{"formula": "monoclinic Ti2MoRu", "sg": "P2/m, #10", "xc": "DFT (PBE)", "average nearest-neighbor distance at the 14-coordinate Ru site [Å]": 2.889}